[DFT (r2SCAN)] BiPd₆Zr (Fm-3m): magnetic moment = 0.00 μB/atom
[RPBE] Sc4SnN3 (P63/mmc), (0001) surface (remark: on the Sc side of (0001), nearest to Sc): dissociative adsorption barrier of gas-phase H₂ (RPBE) = 0.18 eV, RPBE energy of the H₂ dissociation transition state relative to the gas-phase molecule and clean surface = 0.18 eV